Simulation summary

Q: What does r2SCAN meta-GGA give for F12Ga5H6InO6 (#147)?
A: The net magnetic moment is 0.00 μB/atom.

Task: estimate the r2SCAN meta-GGA result for ordered Sn0.7Ge0.3O2 (#65).
Answer: net magnetic moment 0.00 μB/atom

Task: estimate the r2SCAN meta-GGA result for Nb7O10Sr2 (#139).
Answer: net magnetic moment 0.00 μB/atom

Task: estimate the r2SCAN meta-GGA result for HfN3V2 (#13).
Answer: net magnetic moment 0.00 μB/atom